First-principles data

(11-20)-oriented 4H-SiC with an otherwise H-saturated surface, reaction SiH3CH3(g) → SiH2CH3* + H* (dissociative adsorption; SiH2CH3 goes to the C atom and H to the Si atom) at two bonded surface atoms (bare Si and bare C), 1.07 nm² cell | transition-state theory on r2SCAN+rVV10 (remark: this method missed its lab check on barriers) | log10 of the rate of crossing the barrier in s⁻¹ (from the gas at 1 Torr, per free site, 1100 °C): 2.5 | log10 of the rate of crossing the barrier in s⁻¹ (from the gas at 1 Torr, per free site, 1350 °C): 2.5 | log10 of the rate of crossing the barrier in s⁻¹ (from the gas at 1 Torr, per free site, 1600 °C): 2.4 | log10 of the rate constant of crossing the barrier in s⁻¹ (from the adsorbed state, 1100 °C): 10.5 | log10 of the rate constant of crossing the barrier in s⁻¹ (from the adsorbed state, 1350 °C): 10.7 | log10 of the rate constant of crossing the barrier in s⁻¹ (from the adsorbed state, 1600 °C): 10.8
amorphous oxide of In and Ga in the atomic ratio 3:1, In atom (bonded to 6 O at 2.08 to 2.60 Å), defect-free, quenched sample 5 | r²SCAN (remark: such values missed their lab check, which had only other elements; a learned potential made the glass) | quadrupole coupling C_Q of ¹¹⁵In: -216 MHz | field-gradient asymmetry η: 0.28
Hf-O bond scission by aqueous HF2⁻ in Hf(OSiH3)2(OH)-OSiH3 (a model cluster for Hf silicate), 3 further explicit waters, etchant at 1 mol/L, a path on which the metal first binds the new group | ωB97M-V/C-PCM//B3LYP-D4 (remark: this method missed its lab check; the change with temperature is unreliable; the metal has fewer neighbors than in many solids, so may react far more easily than its film; the metal may hold too few waters; ωB97M-V's barriers on metals are below measured ones; forms with a further bridge, which can be much lower, were left out) | log10 of the Eyring rate per bond in s⁻¹ (80 °C, 1 mol/L of etchant): 1.7
Ru(EtCp)2 adsorbed on bare Pd (111), coverage 0.95 per nm², intact | r2SCAN+rVV10 (remark: this method missed its lab check; partly dissociated, with a bond stretched by over 18%) | adsorption energy (negative if bound): -1.98 eV